When a (1 1 0) slab of Mn2FeS3 in I-4m2 is calculated with r2SCAN, the surface energy is 0.8 J/m².